Relaxed structures from a DFT study of C2H5 adsorbed on Al-terminated Ni2Al3(10-11)

They can include metastable forms and reference structures, such as a clean host or a free molecule. Learned potentials proposed many of the starting structures, and made any amorphous part.

A slab (Al60C2H5Ni30), relaxed in rev-vdW-DF2 with the first 50 atoms held:
97
Lattice="11.7163 0 0 -5.5533 10.3166 0 0 0 25" pbc="T T F"
Al 5.361 1.13 6
Al 1.908 3.193 6
Al -1.546 5.256 6
Al 6.716 7.32 6
Al 3.262 9.383 6
Al 2.685 0.572 6.107
Al 8.154 1.882 6.054
Al -0.769 2.635 6.107
Al 4.7 3.946 6.054
Al 7.493 4.698 6.107
Al 1.246 6.009 6.054
Al 4.039 6.762 6.107
Al -2.208 8.072 6.054
Al 0.585 8.825 6.107
Al 6.055 10.136 6.054
Ni 9.837 0.777 7.418
Ni 6.383 2.841 7.418
Ni 2.929 4.904 7.418
Ni -0.524 6.967 7.418
Ni -3.978 9.031 7.418
Ni 7.162 0.221 7.528
Ni 3.708 2.284 7.528
Ni 0.254 4.348 7.528
Ni -3.2 6.411 7.528
Ni 5.063 8.474 7.528
Al 2.598 0.427 8.839
Al -0.856 2.49 8.839
Al 7.407 4.553 8.839
Al 3.953 6.617 8.839
Al 0.499 8.68 8.839
Al 5.391 1.179 8.892
Al 8.184 1.932 8.946
Al 1.937 3.243 8.892
Al 4.73 3.995 8.946
Al -1.517 5.306 8.892
Al 1.276 6.059 8.946
Al 6.746 7.369 8.892
Al -2.178 8.122 8.946
Al 3.292 9.433 8.892
Al 6.085 10.185 8.946
Ni 7.074 0.074 10.257
Ni 3.62 2.138 10.257
Ni 0.166 4.201 10.257
Ni -3.287 6.264 10.257
Ni 4.975 8.328 10.257
Ni 0.945 1.582 10.366
Ni 9.207 3.645 10.366
Ni 5.753 5.708 10.366
Ni 2.299 7.771 10.366
Ni -1.155 9.835 10.366
Al 4.641 3.875 11.635
Al 1.191 5.935 11.632
Al -2.246 7.989 11.633
Al 6.019 10.052 11.635
Al 2.622 0.447 11.723
Al 5.407 1.242 11.739
Al 8.103 1.795 11.653
Al -0.84 2.511 11.709
Al 7.417 4.577 11.708
Al 3.958 6.646 11.721
Al 3.339 9.475 11.742
Al 1.956 3.283 11.773
Al -1.496 5.342 11.761
Al 6.773 7.404 11.773
Al 0.538 8.746 11.788
Ni 9.888 0.869 13.245
Ni 0.839 1.381 13.213
Ni 6.439 2.929 13.245
Ni 9.094 3.456 13.21
Ni 5.628 5.522 13.212
Ni -0.486 7.029 13.234
Ni 2.153 7.584 13.238
Ni -1.249 9.621 13.237
Ni 2.983 4.975 13.268
Ni -3.942 9.111 13.268
Al 5.423 1.062 14.408
Al 4.532 3.621 14.399
Al 1.065 5.69 14.388
Al -2.398 7.764 14.387
Al 3.165 9.407 14.411
Al 5.843 9.83 14.398
Al 2.756 0.625 14.471
Al 8.007 1.637 14.454
Al -0.719 2.702 14.46
Al 1.908 3.152 14.48
Al 7.526 4.77 14.46
Al -1.563 5.233 14.46
Al 4.055 6.854 14.464
Al 6.683 7.299 14.482
Al 0.501 8.694 14.753
C 0.36 8.478 16.756
H 0.804 6.329 16.89
H -0.718 8.382 16.991
H 2.213 7.381 17.165
H 0.69 9.414 17.237
C 1.127 7.292 17.34
H 0.979 7.176 18.427

A slab (Al60C2H5Ni30), relaxed in rev-vdW-DF2 with the first 50 atoms held:
97
Lattice="11.7163 0 0 -5.5533 10.3166 0 0 0 25" pbc="T T F"
Al 5.361 1.13 6
Al 1.908 3.193 6
Al -1.546 5.256 6
Al 6.716 7.32 6
Al 3.262 9.383 6
Al 2.685 0.572 6.107
Al 8.154 1.882 6.054
Al -0.769 2.635 6.107
Al 4.7 3.946 6.054
Al 7.493 4.698 6.107
Al 1.246 6.009 6.054
Al 4.039 6.762 6.107
Al -2.208 8.072 6.054
Al 0.585 8.825 6.107
Al 6.055 10.136 6.054
Ni 9.837 0.777 7.418
Ni 6.383 2.841 7.418
Ni 2.929 4.904 7.418
Ni -0.524 6.967 7.418
Ni -3.978 9.031 7.418
Ni 7.162 0.221 7.528
Ni 3.708 2.284 7.528
Ni 0.254 4.348 7.528
Ni -3.2 6.411 7.528
Ni 5.063 8.474 7.528
Al 2.598 0.427 8.839
Al -0.856 2.49 8.839
Al 7.407 4.553 8.839
Al 3.953 6.617 8.839
Al 0.499 8.68 8.839
Al 5.391 1.179 8.892
Al 8.184 1.932 8.946
Al 1.937 3.243 8.892
Al 4.73 3.995 8.946
Al -1.517 5.306 8.892
Al 1.276 6.059 8.946
Al 6.746 7.369 8.892
Al -2.178 8.122 8.946
Al 3.292 9.433 8.892
Al 6.085 10.185 8.946
Ni 7.074 0.074 10.257
Ni 3.62 2.138 10.257
Ni 0.166 4.201 10.257
Ni -3.287 6.264 10.257
Ni 4.975 8.328 10.257
Ni 0.945 1.582 10.366
Ni 9.207 3.645 10.366
Ni 5.753 5.708 10.366
Ni 2.299 7.771 10.366
Ni -1.155 9.835 10.366
Al 8.11 1.799 11.646
Al 4.649 3.861 11.639
Al 1.196 5.923 11.638
Al -2.261 7.994 11.647
Al 2.603 0.433 11.702
Al -0.854 2.495 11.697
Al 7.416 4.568 11.704
Al 3.977 6.658 11.733
Al 6.788 7.412 11.749
Al 0.506 8.694 11.702
Al 5.99 10.027 11.718
Al 5.415 1.22 11.775
Al 1.958 3.278 11.769
Al -1.492 5.347 11.774
Al 3.308 9.489 11.751
Ni 0.844 1.415 13.188
Ni 9.086 3.471 13.208
Ni 5.634 5.522 13.186
Ni 2.192 7.577 13.186
Ni -1.249 9.647 13.207
Ni 9.938 0.843 13.293
Ni 6.456 2.919 13.283
Ni 2.974 4.977 13.264
Ni -0.489 7.07 13.281
Ni -3.97 9.149 13.297
Al 2.755 0.655 14.435
Al 8.02 1.548 14.404
Al -0.724 2.744 14.424
Al 4.545 3.664 14.412
Al 7.529 4.837 14.441
Al 1.067 5.731 14.409
Al 6.579 7.393 14.416
Al -2.434 7.8 14.408
Al 0.695 8.926 14.438
Al 3.397 9.295 14.418
Al 5.373 1.11 14.482
Al 1.903 3.175 14.468
Al -1.574 5.262 14.48
Al 4.03 6.747 14.526
Al 6.043 10.114 14.807
C -5.546 10.315 16.811
H 1.057 0.258 17.047
H -0.768 2.043 17.022
H 9.723 0.778 17.248
H 5.998 9.322 17.262
C 10.781 1.026 17.437
H 10.909 1.117 18.529

A slab (Al60C2H5Ni30), relaxed in rev-vdW-DF2 with the first 50 atoms held:
97
Lattice="11.7163 0 0 -5.5533 10.3166 0 0 0 25" pbc="T T F"
Al 5.361 1.13 6
Al 1.908 3.193 6
Al -1.546 5.256 6
Al 6.716 7.32 6
Al 3.262 9.383 6
Al 2.685 0.572 6.107
Al 8.154 1.882 6.054
Al -0.769 2.635 6.107
Al 4.7 3.946 6.054
Al 7.493 4.698 6.107
Al 1.246 6.009 6.054
Al 4.039 6.762 6.107
Al -2.208 8.072 6.054
Al 0.585 8.825 6.107
Al 6.055 10.136 6.054
Ni 9.837 0.777 7.418
Ni 6.383 2.841 7.418
Ni 2.929 4.904 7.418
Ni -0.524 6.967 7.418
Ni -3.978 9.031 7.418
Ni 7.162 0.221 7.528
Ni 3.708 2.284 7.528
Ni 0.254 4.348 7.528
Ni -3.2 6.411 7.528
Ni 5.063 8.474 7.528
Al 2.598 0.427 8.839
Al -0.856 2.49 8.839
Al 7.407 4.553 8.839
Al 3.953 6.617 8.839
Al 0.499 8.68 8.839
Al 5.391 1.179 8.892
Al 8.184 1.932 8.946
Al 1.937 3.243 8.892
Al 4.73 3.995 8.946
Al -1.517 5.306 8.892
Al 1.276 6.059 8.946
Al 6.746 7.369 8.892
Al -2.178 8.122 8.946
Al 3.292 9.433 8.892
Al 6.085 10.185 8.946
Ni 7.074 0.074 10.257
Ni 3.62 2.138 10.257
Ni 0.166 4.201 10.257
Ni -3.287 6.264 10.257
Ni 4.975 8.328 10.257
Ni 0.945 1.582 10.366
Ni 9.207 3.645 10.366
Ni 5.753 5.708 10.366
Ni 2.299 7.771 10.366
Ni -1.155 9.835 10.366
Al 4.643 3.874 11.635
Al 1.191 5.935 11.632
Al -2.246 7.989 11.632
Al 6.02 10.051 11.635
Al 2.622 0.447 11.723
Al 5.406 1.241 11.741
Al 8.102 1.795 11.653
Al -0.84 2.51 11.709
Al 7.417 4.577 11.709
Al 3.959 6.647 11.723
Al 3.34 9.476 11.74
Al 1.955 3.283 11.773
Al -1.496 5.342 11.762
Al 6.773 7.404 11.773
Al 0.539 8.746 11.788
Ni 9.888 0.868 13.246
Ni 0.84 1.381 13.214
Ni 6.439 2.928 13.246
Ni 9.095 3.458 13.211
Ni 5.626 5.521 13.213
Ni -0.486 7.032 13.233
Ni 2.155 7.585 13.235
Ni -1.25 9.619 13.234
Ni 2.984 4.974 13.267
Ni -3.942 9.111 13.268
Al 5.427 1.056 14.409
Al 4.532 3.616 14.399
Al 1.065 5.692 14.385
Al -2.4 7.764 14.386
Al 3.167 9.406 14.407
Al 5.845 9.831 14.4
Al 2.759 0.625 14.471
Al 8.009 1.639 14.452
Al -0.721 2.699 14.46
Al 1.908 3.152 14.481
Al 7.526 4.771 14.46
Al -1.56 5.234 14.462
Al 4.051 6.851 14.471
Al 6.68 7.3 14.481
Al 0.506 8.691 14.757
C 0.367 8.456 16.755
H 0.748 7.44 16.981
H -0.715 8.421 16.993
H 6.236 0.184 17.471
H 2.15 9.515 17.455
C 1.065 9.481 17.651
H 0.931 9.262 18.724

A slab (Al60C2H5Ni30), relaxed in rev-vdW-DF2 with the first 50 atoms held:
97
Lattice="11.7163 0 0 -5.5533 10.3166 0 0 0 25" pbc="T T F"
Al 5.361 1.13 6
Al 1.908 3.193 6
Al -1.546 5.256 6
Al 6.716 7.32 6
Al 3.262 9.383 6
Al 2.685 0.572 6.107
Al 8.154 1.882 6.054
Al -0.769 2.635 6.107
Al 4.7 3.946 6.054
Al 7.493 4.698 6.107
Al 1.246 6.009 6.054
Al 4.039 6.762 6.107
Al -2.208 8.072 6.054
Al 0.585 8.825 6.107
Al 6.055 10.136 6.054
Ni 9.837 0.777 7.418
Ni 6.383 2.841 7.418
Ni 2.929 4.904 7.418
Ni -0.524 6.967 7.418
Ni -3.978 9.031 7.418
Ni 7.162 0.221 7.528
Ni 3.708 2.284 7.528
Ni 0.254 4.348 7.528
Ni -3.2 6.411 7.528
Ni 5.063 8.474 7.528
Al 2.598 0.427 8.839
Al -0.856 2.49 8.839
Al 7.407 4.553 8.839
Al 3.953 6.617 8.839
Al 0.499 8.68 8.839
Al 5.391 1.179 8.892
Al 8.184 1.932 8.946
Al 1.937 3.243 8.892
Al 4.73 3.995 8.946
Al -1.517 5.306 8.892
Al 1.276 6.059 8.946
Al 6.746 7.369 8.892
Al -2.178 8.122 8.946
Al 3.292 9.433 8.892
Al 6.085 10.185 8.946
Ni 7.074 0.074 10.257
Ni 3.62 2.138 10.257
Ni 0.166 4.201 10.257
Ni -3.287 6.264 10.257
Ni 4.975 8.328 10.257
Ni 0.945 1.582 10.366
Ni 9.207 3.645 10.366
Ni 5.753 5.708 10.366
Ni 2.299 7.771 10.366
Ni -1.155 9.835 10.366
Al 8.104 1.796 11.639
Al 4.648 3.867 11.646
Al -2.251 7.989 11.647
Al 6.003 10.051 11.638
Al 2.606 0.44 11.702
Al -0.831 2.531 11.733
Al 7.415 4.569 11.704
Al -1.5 5.363 11.749
Al 1.182 5.9 11.718
Al 3.957 6.621 11.697
Al 0.502 8.688 11.702
Al 5.416 1.22 11.775
Al 1.979 3.284 11.751
Al 6.77 7.41 11.774
Al 3.313 9.467 11.769
Ni 0.825 1.395 13.186
Ni 9.1 3.452 13.186
Ni 5.658 5.52 13.208
Ni 2.2 7.604 13.188
Ni -1.276 9.663 13.207
Ni 9.881 0.85 13.264
Ni 6.418 2.942 13.283
Ni 2.94 5.023 13.293
Ni -0.424 7.03 13.297
Ni -3.904 9.11 13.281
Al 2.722 0.716 14.437
Al 7.98 1.612 14.411
Al 1.766 3.271 14.418
Al 4.47 3.669 14.404
Al 7.599 4.796 14.441
Al -1.416 5.17 14.416
Al 4.113 6.852 14.425
Al -2.34 7.744 14.408
Al 0.626 8.927 14.434
Al 5.895 9.847 14.41
Al 5.338 1.131 14.482
Al -0.778 2.619 14.526
Al 6.734 7.298 14.48
Al 3.248 9.37 14.468
Al 1.234 5.989 14.808
C 1.351 6.199 16.811
H 3.522 6.45 17.027
H 1.099 7.251 17.045
H 2.962 4.781 17.255
H 0.547 5.591 17.262
C 2.695 5.836 17.441
H 2.715 5.992 18.533

A slab (Al60C2H5Ni30), relaxed in rev-vdW-DF2 with the first 50 atoms held:
97
Lattice="11.7163 0 0 -5.5533 10.3166 0 0 0 25" pbc="T T F"
Al 5.361 1.13 6
Al 1.908 3.193 6
Al -1.546 5.256 6
Al 6.716 7.32 6
Al 3.262 9.383 6
Al 2.685 0.572 6.107
Al 8.154 1.882 6.054
Al -0.769 2.635 6.107
Al 4.7 3.946 6.054
Al 7.493 4.698 6.107
Al 1.246 6.009 6.054
Al 4.039 6.762 6.107
Al -2.208 8.072 6.054
Al 0.585 8.825 6.107
Al 6.055 10.136 6.054
Ni 9.837 0.777 7.418
Ni 6.383 2.841 7.418
Ni 2.929 4.904 7.418
Ni -0.524 6.967 7.418
Ni -3.978 9.031 7.418
Ni 7.162 0.221 7.528
Ni 3.708 2.284 7.528
Ni 0.254 4.348 7.528
Ni -3.2 6.411 7.528
Ni 5.063 8.474 7.528
Al 2.598 0.427 8.839
Al -0.856 2.49 8.839
Al 7.407 4.553 8.839
Al 3.953 6.617 8.839
Al 0.499 8.68 8.839
Al 5.391 1.179 8.892
Al 8.184 1.932 8.946
Al 1.937 3.243 8.892
Al 4.73 3.995 8.946
Al -1.517 5.306 8.892
Al 1.276 6.059 8.946
Al 6.746 7.369 8.892
Al -2.178 8.122 8.946
Al 3.292 9.433 8.892
Al 6.085 10.185 8.946
Ni 7.074 0.074 10.257
Ni 3.62 2.138 10.257
Ni 0.166 4.201 10.257
Ni -3.287 6.264 10.257
Ni 4.975 8.328 10.257
Ni 0.945 1.582 10.366
Ni 9.207 3.645 10.366
Ni 5.753 5.708 10.366
Ni 2.299 7.771 10.366
Ni -1.155 9.835 10.366
Al 4.643 3.874 11.635
Al 1.191 5.935 11.632
Al -2.246 7.989 11.632
Al 6.02 10.051 11.635
Al 2.622 0.447 11.723
Al 5.406 1.242 11.74
Al 8.102 1.795 11.653
Al -0.84 2.51 11.709
Al 7.417 4.577 11.709
Al 3.959 6.647 11.723
Al 3.339 9.476 11.74
Al 1.955 3.283 11.773
Al -1.495 5.342 11.762
Al 6.773 7.404 11.773
Al 0.539 8.746 11.788
Ni 9.888 0.868 13.246
Ni 0.84 1.381 13.213
Ni 6.439 2.928 13.246
Ni 9.095 3.458 13.211
Ni 5.626 5.521 13.213
Ni -0.486 7.031 13.233
Ni 2.155 7.585 13.234
Ni -1.25 9.619 13.235
Ni 2.984 4.974 13.267
Ni -3.942 9.111 13.267
Al 5.427 1.056 14.409
Al 4.532 3.616 14.399
Al 1.066 5.693 14.386
Al -2.4 7.763 14.386
Al 3.167 9.406 14.408
Al 5.845 9.832 14.399
Al 2.759 0.625 14.471
Al 8.009 1.639 14.452
Al -0.72 2.699 14.46
Al 1.907 3.152 14.481
Al 7.527 4.771 14.46
Al -1.56 5.233 14.462
Al 4.051 6.851 14.471
Al 6.68 7.3 14.481
Al 0.506 8.691 14.757
C 0.37 8.456 16.755
H 0.791 7.457 16.983
H -0.709 8.38 16.991
H 6.156 0.197 17.466
H 2.108 9.588 17.458
C 1.024 9.511 17.65
H 0.895 9.291 18.723
